Simulation summary

orthorhombic CrO3 (chromium oxide) (Ama2), Cl on the O site (site 2 of 3), sublattice concentration 1/24 by LDA (remark: doubtful: it includes the strain energy of another functional's geometry) → ΔE_sub 0.7 eV
orthorhombic Ca2NiH4 (calcium nickel hydride) (Cmmm), Pb on the Ca site, sublattice concentration 1/8 by GGA-PBE (remark: doubtful: it includes the strain energy of another functional's geometry) → ΔE_sub 1.3 eV
beta-InSe (P6_3/mmc), Bi on the Se site, sublattice concentration 1/16 by LDA (remark: doubtful: it includes the strain energy of another functional's geometry) → ΔE_sub 2.0 eV
hexagonal Ca3TiCBi2 (P-6m2), S on the Bi site, sublattice concentration 1/8 by GGA-PBEsol (remark: doubtful: it includes the strain energy of another functional's geometry) → ΔE_sub -1.5 eV
defect chalcopyrite CdGa2Se4, Al on the Cd site, sublattice concentration 1/5 by vdW-DF2 (remark: doubtful: it includes the strain energy of another functional's geometry) → ΔE_sub -0.1 eV
tetragonal InAlN2 (indium aluminum nitride) (I-42d), Sn on the In site, sublattice concentration 1/8 by GGA-PBE → ΔE_sub 0.9 eV
rhombohedral GaAlO3 (gallium aluminum oxide) (R32), Ge on the Al site, sublattice concentration 1/8 by optB88-vdW (remark: doubtful: it includes the strain energy of another functional's geometry) → ΔE_sub 6.1 eV
hexagonal SrPd5 intermetallic (P6/mmm), La on the Sr site, sublattice concentration 1/6 by r²SCAN → ΔE_sub -1.4 eV